Calculated properties

formula	functional	remark	calculated Tauc gap [eV]	refractive index at 633 nm
amorphous Al50Si50 oxide	r2SCAN with HSE06's shift	a learned potential made the glass	6.286	1.552